DFT results

Within r2SCAN, Y2MoN3 (Pm) is found to have a theoretical density of 6.79 g cm⁻³, an energy above the convex hull of competing phases of 62 meV atom⁻¹, an atomization energy per atom of 6.17 eV per atom and a Fermi-level density of states of 0.10 per eV per atom.